Computed values

Q: What does DFT-PBEsol give for a single Ru adatom on Ru(0001) with Ga in a quarter of its top layer (remark: functionals disagree on its spin; the added element's arrangement is assumed)?
A: The d_min(adatom–Ru) at the lowest-energy adsorption site is 2.34 angstrom, the perpendicular height over the clean surface's highest atom, in the most favorable site is 1.42 angstrom, the Bader charge at the lowest-energy site is -0.06 e and the absolute Hirshfeld spin moment of the adatom at its most stable site is 0.00 μ_B.